DFT results

Ta6NbCo6 (R-3m, #166) was studied in PBEsol, where its elastic stiffness c33 equals 422.6 GPa, its elastic stiffness c44 equals 85.67 GPa, its Poisson's ratio (Hill) equals 0.300, its longitudinal sound speed in the polycrystalline material equals 5.314 km s⁻¹, its transverse wave speed c_T in a polycrystalline solid equals 2.842 km s⁻¹ and its Debye characteristic temperature from elastic data equals 393.6 K.